Simulation summary

## AuBSe<sub>2</sub> (space group I-42d)
WC results
remark: without LO-TO splitting
top optical phonon: 570 cm-1

## Cs<sub>5</sub>CuAs<sub>2</sub> (cesium copper arsenide) (space group R-3m)
r²SCAN results
volume: 39.1 Å³/atom